Calculated properties

rVV10 run on tetragonal LaBiO2I2 [P4mm] finished: hole effective mass m_h* harmonically averaged over directions = 0.737 mₑ, G_VRH = 19.37 GPa, Young's modulus (Voigt–Reuss–Hill average) = 49.04 GPa, c11 = 98.57 GPa, c12 = 33.87 GPa
optB88-vdW run on tetragonal Cs2N3Br [P4/mbm] (remark: doubtful) finished: hole effective mass m_h* harmonically averaged over directions = 2.977 mₑ
PBEsol run on orthorhombic Sr3CaSO3 [Amm2] finished: hole effective mass m_h* harmonically averaged over directions = 0.710 mₑ, maximum phonon frequency at Γ (simulation cell) = 387.5 cm-1
r²SCAN+D3(BJ) run on Ca3SbBr2Cl [P4/mmm] finished: hole effective mass m_h* harmonically averaged over directions = 0.372 mₑ, maximum phonon frequency at Γ (simulation cell) = 250.6 cm-1
r²SCAN run on triclinic Cd2Mg3ZnTe6 [P1] finished: hole effective mass m_h* harmonically averaged over directions = 0.340 mₑ, G_VRH = 15.05 GPa, Young's modulus (Voigt–Reuss–Hill average) = 40.13 GPa, maximum phonon frequency at Γ (simulation cell) = 261.8 cm-1, mixing enthalpy with respect to Imm2 CdZn2Te3 and Imm2 CdMg2Te3 = 5.062 meV/atom, Hill-averaged Poisson ratio = 0.333
r²SCAN run on orthorhombic ordered Mg0.75Hg0.25O [Pmmm] finished: hole effective mass m_h* harmonically averaged over directions = 1.058 mₑ
PBEsol run on Sr2AuN [R-3m] (remark: doubtful) finished: hole effective mass m_h* harmonically averaged over directions = 2.048 mₑ
PBEsol run on SrGaInS4 [P4/nbm] finished: hole effective mass m_h* harmonically averaged over directions = 0.901 mₑ, G_VRH = 21.24 GPa, Young's modulus (Voigt–Reuss–Hill average) = 53.34 GPa, c11 = 58.66 GPa, c12 = 20.16 GPa
HSE06 run on InBiTe2 [C2/m] (remark: doubtful: the gap is so narrow that the bands may be inverted) finished: hole effective mass m_h* harmonically averaged over directions = 0.393 mₑ
PBEsol run on rhombohedral RbYSSe [R3m] finished: hole effective mass m_h* harmonically averaged over directions = 0.484 mₑ
r²SCAN run on monoclinic Sr2Si2As3P [C2] finished: hole effective mass m_h* harmonically averaged over directions = 0.336 mₑ, maximum phonon frequency at Γ (simulation cell) = 465.1 cm-1, mixing enthalpy with respect to I-42d SrSiAs2 and I-42d SrSiP2 = 1.147 meV/atom
r²SCAN+rVV10 run on BaBi2S4 [R-3m] finished: hole effective mass m_h* harmonically averaged over directions = 0.907 mₑ
r²SCAN run on orthorhombic Mg5CdTe2SSe3 [Pmm2] finished: hole effective mass m_h* harmonically averaged over directions = 0.424 mₑ
PBEsol run on Cd2MgZn3S2Se4 [P1] finished: hole effective mass m_h* harmonically averaged over directions = 0.300 mₑ, G_VRH = 21.85 GPa, Young's modulus (Voigt–Reuss–Hill average) = 58.50 GPa, maximum phonon frequency at Γ (simulation cell) = 346.8 cm-1, mixing enthalpy with respect to Imm2 CdZn2SSe2 and Imm2 CdMg2SSe2 = 4.798 meV/atom, Hill-averaged Poisson ratio = 0.339
r²SCAN run on tetragonal Li2BaHfO4 [I-42m] finished: hole effective mass m_h* harmonically averaged over directions = 1.448 mₑ
LDA run on orthorhombic CaCd2ZnO4 [Imma] (remark: doubtful) finished: hole effective mass m_h* harmonically averaged over directions = 0.774 mₑ
PBEsol run on orthorhombic Cs2Li2TiTe4 [C222] finished: hole effective mass m_h* harmonically averaged over directions = 0.643 mₑ, G_VRH = 8.95 GPa, Young's modulus (Voigt–Reuss–Hill average) = 22.29 GPa, Hill-averaged Poisson ratio = 0.246, polycrystalline longitudinal sound velocity = 2.457 km s⁻¹
r²SCAN run on trigonal CsAg3Se2 [P-3m1] finished: hole effective mass m_h* harmonically averaged over directions = 0.601 mₑ
r²SCAN run on rhombohedral Sc2InAl2N5 [R-3m] finished: hole effective mass m_h* harmonically averaged over directions = 0.630 mₑ
PBEsol run on tetragonal SrSc2S4 [I422] finished: hole effective mass m_h* harmonically averaged over directions = 1.164 mₑ
v2-sregTM run on rhombohedral CdZn3Se3Te [R3m] finished: hole effective mass m_h* harmonically averaged over directions = 0.272 mₑ
PBEsol+U run on triclinic Ag2CdGeSe2S2 [P1] finished: hole effective mass m_h* harmonically averaged over directions = 0.234 mₑ
OFR2 run on ZrPtSSe3 [Pm] finished: hole effective mass m_h* harmonically averaged over directions = 0.529 mₑ
TASK run on triclinic Zn4SeS3Br4 [P1] finished: hole effective mass m_h* harmonically averaged over directions = 1.125 mₑ